DFT results

At the DFT-r2SCAN level, an In atom (bonded to 6 O; 3.61 Å from the defect) at interstitial H (charge -1; as H on metal; nearest metals In at 1.8 Å, In at 2.0 Å, Zn at 3.0 Å, Zn at 3.0 Å and Zn at 3.2 Å) in amorphous In-Ga-Zn-O (In:Ga:Zn = 1:1:4) (remark: such values missed their lab check, which had only other elements; a learned potential made the glass; usually not the lowest form at this charge; includes a lasting rearrangement of the glass) shows a ¹¹⁵In nuclear quadrupole coupling constant (C_Q) of 263 MHz and an asymmetry parameter of the nuclear quadrupole interaction of 0.16. At the PBEsol ΔSCF on r2SCAN geometries level, a V_O-V_O pair in HfZrO₄ (No. 7) (polar orthorhombic phase, Hf and Zr in alternate (001) planes, charge 0, on the O site with 2 Hf at 2.12 to 2.24 Å and 2 Zr at 2.15 to 2.26 Å, atom: O with 2 Hf at 2.10 to 2.17 Å and 2 Zr at 2.16 to 2.33 Å, 2.4 Å from the defect) (remark: such values missed their lab check) shows an O 1s core-level shift relative to the same site in the perfect crystal of 0.10 eV and an O 1s core-level shift with respect to the site-averaged pristine bulk value of 0.33 eV. At the r2SCAN+rVV10 level, aniline adsorbed on bare Cu2O(111) (molecular adsorption, coverage 0.81 nm⁻²) shows an adsorption energy, defined as E(adsorbate/surface) − E(surface) − E(free adsorbate) of -1.81 eV. According to r2SCAN + T-matrix and Boltzmann transport, Bi on Si's site in zinc-blende GeSi (F-43m) (ordered model, charge +1, no free-carrier scattering, 1e20 defects/cm³) (remark: this method missed its lab check on dopants that give free carriers; the real, disordered material conducts heat much less well) has a LTC at 300 K with the defect modelled solely by its mass difference ΔM of 39.7 W/m-K and a LTC at 300 K with the defect modelled solely by changes in interatomic force constants of 85.2 W/m-K. According to transition-state theory on r2SCAN-D4//PBE0-D3(BJ) with Lindemann falloff, the gas-phase reaction Al(N(CH3)2)2(hfac) → Al(CH3NCH2)(hfac) + HN(CH3)2 (hfac: hexafluoroacetylacetonate) (remark: the same calculation in ωB97M-V missed its lab check on main-group rates; the saddle lies below the separated products) has a log10 k (s⁻¹) at 300 °C in 100 Pa N₂ of -7.3. At the DFT-r2SCAN level, oxygen interstitial defect in a-In-Zn-O, In/Zn = 1/2 (charge 0, as a peroxide ion, with O bonded to Zn at 1.97 Å, Zn at 2.08 Å, and O bonded to In at 2.13 Å, In at 2.23 Å, Zn at 2.42 Å) (remark: a learned potential made the glass) shows a length of the O-O bond of 1.492 Å, a highest harmonic vibrational frequency of the defect atoms (host fixed) of 880 cm-1 and a mean Bader charge on those oxygen atoms of -0.72 e. According to DFT (LDA), the polar Pca2₁ phase of HfO₂ with 6.25 cat.% Y and F on 3.12% of anion sites (0 GPa, Hf₃₀Y₂O₆₂F₂ quasirandom supercell, single configuration) (remark: not checked against measurements) has a BH of 232 GPa and an arithmetic mean of the Voigt and Reuss shear moduli of 115 GPa. At the B3LYP-D4/C-PCM with no outer waters level, Au(OH)₂(H₂O)₂⁺ (aq) (square planar, S = 0) shows an oxygen–hydrogen bond length for the most positive hydrogen of 0.977 Å, a ZPE correction of 205.7 kJ mol⁻¹ and a CN_Au of 4.